Simulation summary

- (La, Ti)-codoped HfO2 in the antipolar Pbca structure (12.5% and 6.25% cation substitution, respectively, with compensating vacancies at 3.12% of O sites), stress-free, one quasi-random Hf26La4Ti2O62 cell: DFT-LDA (remark: not checked against measurements; the polar phase is strongly distorted) E − E_Pca2_1 -16.1 meV per formula unit
- antipolar orthorhombic (Pbca) HfO2 with La on 18.8% of the cation sites and compensating vacancies on 4.69% of the O sites, stress-free, one quasi-random Hf26La6O61 cell: DFT (PBEsol) (remark: not checked against measurements; the polar phase is strongly distorted; the antipolar phase is strongly distorted) E − E_Pca2_1 -22.6 meV per formula unit
- monoclinic P21/c HfO2 with 18.8% cation-site Yb doping and 4.69% of O sites vacant for charge compensation, stress-free, one quasi-random Hf26Yb6O61 cell: r2SCAN meta-GGA (remark: not checked against measurements; the polar phase is strongly distorted; a more distorted form of the stress-free polar phase is lower) E − E_Pca2_1 -29.0 meV per formula unit
- tetragonal P42/nmc HfO2 with Ga substituting 18.8% of the cation sites and charge-compensating vacancies on 4.69% of the O sites, stress-free, one quasi-random Hf26Ga6O61 cell: DFT (PBEsol) (remark: the same calculation in r2SCAN+rVV10 missed its lab check; the tetragonal cell is distorted, and is tetragonal only on average) E − E_Pca2_1 -45.6 meV per formula unit
- dual cation-doped m-ZrO2 (P21/c) with Y on 3.12% and Sc on 3.12% of cation sites and charge-compensating vacancies on 1.56% of O sites, stress-free, one quasi-random Zr30YScO63 cell: HSE06 on r2SCAN+rVV10 geometries (remark: not checked against measurements) E − E_Pca2_1 -58.4 meV per formula unit
- W-doped antipolar o-Hf0.5Zr0.5O2 (Pbca) with 6.25% W and 3.12% compensating vacancies, both as fractions of the cation sites, stress-free, one quasi-random Zr15Hf14W2O64 cell: HSE06 on r2SCAN+rVV10 geometries (remark: not checked against measurements) E − E_Pca2_1 3.8 meV per formula unit
- HfO2 in the centrosymmetric orthorhombic Pbcn structure with gadolinium and titanium substituting for 12.5% and 6.25% of the cations, respectively, and charge-balancing vacancies at 3.12% of the oxygen positions, stress-free, one quasi-random Hf26Gd4Ti2O62 cell: HSE06 on r2SCAN+rVV10 geometries (remark: not checked against measurements; the polar phase is strongly distorted) E − E_Pca2_1 52.0 meV per formula unit
- monoclinic (P21/c) ZrO2 with Pb on 9.38% of the cation sites and compensating vacancies on 4.69% of the O sites, stress-free, one quasi-random Zr29Pb3O61 cell: HSE06 on r2SCAN+rVV10 geometries (remark: not checked against measurements) E − E_Pca2_1 -14.9 meV per formula unit
- tetragonal P42/nmc HfO2 with Ca substituting 3.12% of the cation sites and charge-compensating vacancies on 1.56% of the O sites, stress-free, one quasi-random Hf31CaO63 cell: r2SCAN+rVV10 (remark: this method missed its lab check) E − E_Pca2_1 57.4 meV per formula unit
- orthorhombic antipolar Hf0.5Zr0.5O2 (space group No. 61, Pbca) containing titanium on 9.38% of its cation sites, stress-free, one quasi-random Zr15Hf14Ti3O64 cell: DFT-LDA (remark: not checked against measurements) E − E_Pca2_1 -12.5 meV per formula unit
- monoclinic (P21/c) HfO2 with Gd on 3.12% of the cation sites and Ta on 3.12% of the cation sites, stress-free, one quasi-random Hf30GdTaO64 cell: r2SCAN+rVV10 (remark: not checked against measurements) E − E_Pca2_1 -39.3 meV per formula unit
- P21/c monoclinic phase of Hf0.5Zr0.5O2 with In dopants on 6.25% of cation sites and Ta co-dopants on 6.25%, stress-free, one quasi-random Hf14Zr14In2Ta2O64 cell: DFT (PBEsol) (remark: not checked against measurements) E − E_Pca2_1 -49.1 meV per formula unit
- tetragonal P42/nmc HfO2 with Zn substituting 9.38% of the cation sites and charge-compensating vacancies on 4.69% of the O sites, stress-free, one quasi-random Hf29Zn3O61 cell: r2SCAN+rVV10 (remark: this method missed its lab check; the tetragonal cell is distorted, and is tetragonal only on average) E − E_Pca2_1 -31.2 meV per formula unit
- non-polar orthorhombic (Pbcn) Hf0.5Zr0.5O2 with La on 3.12% of the cation sites and Ta on 3.12% of the cation sites, stress-free, one quasi-random Hf15Zr15LaTaO64 cell: DFT (PBEsol) (remark: not checked against measurements) E − E_Pca2_1 71.3 meV per formula unit
- P42/nmc tetragonal Hf0.5Zr0.5O2 containing 3.12% carbon on the metal sites, stress-free, one quasi-random Zr16Hf15CO64 cell: HSE06 on r2SCAN+rVV10 geometries (remark: the same calculation in r2SCAN+rVV10 missed its lab check; the tetragonal cell is distorted, and is tetragonal only on average) E − E_Pca2_1 37.1 meV per formula unit
- tetragonal (P42/nmc) Hf0.5Zr0.5O2 with Y on 12.5% of the cation sites, Ce on 6.25% of the cation sites and compensating vacancies on 3.12% of the O sites, stress-free, one quasi-random Hf13Zr13Y4Ce2O62 cell: DFT (PBEsol) (remark: the same calculation in r2SCAN+rVV10 missed its lab check; the polar phase is strongly distorted; a more distorted form of the stress-free polar phase is lower; the tetragonal cell is distorted, and is tetragonal only on average; nearer to cubic than to tetragonal) E − E_Pca2_1 -40.8 meV per formula unit